DFT results

Q: What does HSE give for Ti4Ta4SiGe3 (Amm2)?
A: The density of states within about 0.4 eV of the Fermi level is 0.427 states/eV per atom.